Computed values

When Ga2Li [Fm-3m, cubic] (in the unit cell of AuGa2) is calculated with RPBE, the DOS near EF (about ±0.2 eV) is 0.455 states/eV per atom and the average Fermi velocity is 10.81 10⁵ m/s.
We ran GGA-PBE on Ca2N2W [C2/m, monoclinic] (+1.5% biaxial strain parallel to (100)) and found that its DOS near EF (about ±0.2 eV) is 0.422 states/eV per atom, its total energy per atom referenced to zero strain is 3.665 meV/atom and its average in-plane normal stress (+ tensile, − compressive) is 2.380 GPa.
When TiSi [Cmmm] (-2.4% uniaxial strain along [001]) is calculated with WC, the DOS near EF (about ±0.2 eV) is 0.583 states/eV per atom and the average Fermi velocity is 4.528 10⁵ m/s.
We ran RPBE on an isolated sheet of NbTe4W and found that its DOS near EF (about ±0.2 eV) is 0.634 states/eV per atom.
We ran r2SCAN meta-GGA on ErH2K [P-3m1, trigonal] and found that its DOS near EF (about ±0.2 eV) is 0.660 states/eV per atom, its average Fermi velocity is 1.489 10⁵ m/s, its spin polarization around the Fermi energy is -74.96 % and its largest single-site spin moment (m_max) is 2.852 μ_B.
We ran GGA-PBEsol on As2N2Zn4Zr [P4/mmm, tetragonal] (remark: doubtful) and found that its DOS near EF (about ±0.2 eV) is 0.124 states/eV per atom.
We ran optB88-vdW on MoReS2Te2 [P3m1, trigonal] (+2% biaxial strain parallel to (0001)) and found that its DOS near EF (about ±0.2 eV) is 0.654 states/eV per atom, its total energy per atom referenced to zero strain is 5.712 meV/atom and its average in-plane normal stress (+ tensile, − compressive) is 1.915 GPa.
We ran TPSS on C3Si3Sn2Ta2 [R3m, rhombohedral] and found that its DOS near EF (about ±0.2 eV) is 0.620 states/eV per atom.
We ran GGA-PBE on Ag2CaHfSn4 [P4/mmm, tetragonal] and found that its DOS near EF (about ±0.2 eV) is 0.416 states/eV per atom.
When IrSi [Pm-3m, cubic] (in the unit cell of CoSi) is calculated with GGA-PBEsol, the DOS near EF (about ±0.2 eV) is 0.900 states/eV per atom.
When MoTa [Cmmm, orthorhombic] is calculated with GGA-PBEsol, the DOS near EF (about ±0.2 eV) is 0.663 states/eV per atom, the average Fermi velocity is 7.006 10⁵ m/s, the Hill-averaged shear modulus GH is 86.36 GPa, the VRH-averaged elastic modulus E is 231.6 GPa, the Poisson's ratio from the Hill-averaged bulk and shear moduli is 0.341 and the polycrystalline P-wave velocity is 5.045 km s⁻¹.
We ran GGA-PBE on AgLiCu2Te2 [P-3m1] and found that its DOS near EF (about ±0.2 eV) is 0.089 states/eV per atom.